Calculated properties

FeNiAs (P31m), neutral Fe vacancy, 27-atom cell, from the pure elements | SevenNet-l3i5 (machine-learned potential) (remark: not the ground state) | formation energy -0.42 eV
Sr2Pd3InSn4 (P-4m2), neutral interstitial Sn (Sn_i), 30-atom cell, from the pure elements | HSE06 (remark: doubtful: it includes the strain energy of another functional's geometry) | formation energy 0.94 eV
Cd3Zn5S4Se4 (P3m1), neutral Se-on-S antisite (site 1 of 4), 48-atom cell, from the pure elements | N12 (remark: doubtful: it includes the strain energy of another functional's geometry) | formation energy 0.00 eV
VNi5In (P4/mmm), neutral Ni vacancy (12-fold site), 28-atom cell, from the pure elements | SOGGA11 (remark: doubtful: it includes the strain energy of another functional's geometry) | formation energy 1.05 eV
LaCoPoO6 (P312), neutral interstitial He atom (He_i), 27-atom cell, from the pure elements | MS-PBEl (remark: doubtful: it includes the strain energy of another functional's geometry) | formation energy 0.82 eV
Sn3Ge8Si (Pmm2), neutral Sn-site vacancy (V_Sn) (next to 2 Si and 2 Sn), 24-atom cell, from the pure elements | N12 (remark: doubtful: it includes the strain energy of another functional's geometry) | formation energy 1.62 eV
In6GaTe4Se3 (Cm), neutral Se on the Te site (Se_Te) (site 2 of 4), 42-atom cell, from the pure elements | r²SCAN | formation energy -0.30 eV
VCo3Si5 (I-4m2), neutral interstitial O atom (O_i), 36-atom cell, from the pure elements | vdW-DF2 (remark: doubtful: it includes the strain energy of another functional's geometry) | formation energy -0.40 eV
WMo2VSe8 (Pmm2), neutral interstitial H atom (H_i), 24-atom cell, from the pure elements | MACE-MPA-0 (machine-learned potential) (remark: doubtful: it includes the strain energy of another functional's geometry) | formation energy 0.51 eV
W2Se3Te (P-6m2), neutral Te-on-Se antisite (site 1 of 3), 36-atom cell, from the pure elements | r2SCAN+rVV10 | formation energy 0.83 eV
Zr3Pd4Sb4 (I-42m), neutral Zr-site vacancy (V_Zr) (site 2 of 2), 33-atom cell, from the pure elements | HSE06 (remark: doubtful: it includes the strain energy of another functional's geometry) | formation energy 4.33 eV
K2CuPbN6O12 (Fmmm), neutral interstitial Cu (Cu_i), 44-atom cell, from the pure elements | optPBE-vdW (remark: doubtful: it includes the strain energy of another functional's geometry) | formation energy 1.33 eV